DFT results

compound  symmetry  functional  C44 [GPa]
ordered In0.25Ga0.25Sc0.5N  No. 111  SevenNet-l3i5+D3(BJ) (machine-learned potential)  63.43